Computed values

| Compound | Symmetry | Case | Method | Remark | Result | experiment |
|---|---|---|---|---|---|---|
| Ni2Rh2AsP | P4mm | iridium replacing rhodium (IrRh) (next to 1 P), 1-in-8 replacement | HSE06 | - | density of states N(E) averaged over approximately EF ± 0.4 eV 0.102 states/eV per atom | - |
| SnPb4S5 | I4/m | (110) face, 13.1 Å thin film | EV93 | - | valence band maximum below the vacuum level 3.95 eV | - |
| Mn3NaO6 | C2/m | sulfur replacing oxygen (SO) (site 1 of 2), 1-in-18 replacement | r²SCAN | - | unit-cell edge length a 4.944 Å; unit-cell parameter b 8.527 Å; length of lattice vector c 6.159 Å; average nearest-neighbor distance at the 3-coordinate dopant site 2.270 Å; ΔV/V (per-atom volumes) 3.196 % | - |
| Ag2CdSiS3Se | Cm | (010) surface, 7.8 Å film | HSE06 | - | average nearest-neighbor distance 2.284 Å; separation of the film's two opposite outermost atomic planes 7.795 Å; minimum distance between any two atoms 2.055 Å | - |
| Al2Ga2N3P | R3m | (11-20) face, 6.5 Å thin film | HSE06 | - | EA 3.41 eV | - |
| L12 ZrAl3 | Pm-3m | (111) surface, 9.4 Å film | HSE06 | - | theoretical bandgap energy 0.00 eV | bulk ZrAl3 (tetragonal, I4/mmm): band gap = 0 eV (a metal, no gap) |
| Sn3PdBa | I4mm | neutral antisite palladium on the tin sublattice (PdSn) (8-fold site), 25-atom simulation cell, with respect to the elemental phases | r²SCAN+D3(BJ) | doubtful: it includes the strain energy of another functional's geometry | defect formation enthalpy ΔHf 0.70 eV | - |
| Ga2RhMg3 | Immm | (010) face, 8.8 Å thin film | PBEsol | - | electron work function 4.18 eV | - |
| ZrNa2F6 | P-31m | neutral interstitial zirconium (Zr_i), 27 atoms/cell | GW (G₀W₀@r²SCAN) | - | theoretical largest Eg near the Fermi energy 5.795 eV; theoretical energy separation between the highest filled and lowest empty states 2.118 eV | - |
| Ga2In2STe3 | R3m | neutral antisite tellurium on the indium sublattice (TeIn) (next to 3 S and 3 Te), 32 atoms/cell | r²SCAN | - | density of states N(E) averaged over approximately EF ± 0.4 eV 0.376 states/eV per atom | - |
| Cu3Ge | P6_3/mmc | - | HSE06 | - | theoretical bandgap energy 0.00 eV | - |
| CuP4 | P21/c | (010) surface, 9.7 Å film | v2-sregTM | - | electron work function 5.07 eV | - |
| InGa5Te3Se3 | Cm | sheet, 1 layer | LDA | - | theoretical minimum direct band gap 1.680 eV | - |
| MgTaRh2 | P4/mmm | - | rMS-RPBEl | - | density of states N(E) averaged over approximately EF ± 0.4 eV 0.699 states/eV per atom | - |
| TlK2Br3 | Immm | (100) face, 9.3 Å thin film | HSE06 | - | theoretical bandgap energy 4.36 eV | - |
| ZnMg2O3 | - | (001) film, approx. thickness: 13 Å, orientation: {100} (parent cubic basis) | HSE06 | - | EA 2.64 eV | - |